We ran DFT-r2SCAN on Cl at the S position (Cl_S) in Zn4SeS3 (space group P-43m, cubic) (chemically ordered alloy) and found that its Bader charge of the Cl atom in charge state +1 is -0.66 e and its Bader charge of the Cl atom in charge state -1 is -0.69 e.